First-principles data

Task: estimate the HSEsol+SOC result for a tetragonal intermetallic LaTa₂Ru₃(110) slab (space group P4/mmm) (slab thickness = 4.4 Å).
Answer: calculated electronic band gap 0.00 eV